| formula | symmetry | case | functional | remark | average inverse relaxation time for phonon-defect scattering at 2 THz [ns⁻¹] | average inverse relaxation time for phonon-defect scattering at 3 THz [ns⁻¹] | average inverse relaxation time for phonon-defect scattering at 4 THz [ns⁻¹] | average inverse relaxation time for phonon-defect scattering at 6 THz [ns⁻¹] | average inverse relaxation time for phonon-defect scattering at 8 THz [ns⁻¹] | average inverse relaxation time for phonon-defect scattering at 12 THz [ns⁻¹] |
|---|---|---|---|---|---|---|---|---|---|---|
| 3C-SiC | F-43m | Cu on Si's site, charge -1, 2 unpaired electrons, no free-carrier scattering, 1e20 defects/cm³ | HSE06 (partly with r2SCAN force constants) + T-matrix and Boltzmann transport | the same calculation in r2SCAN missed its lab check on dopants that give free carriers; the defect's scattering is probably a little low; leaves out scattering by the defect's spin or reorientation; rough, as its electronic state depends on the k-points | 9.1 | 230 | 410 | 250 | 140 | 110 |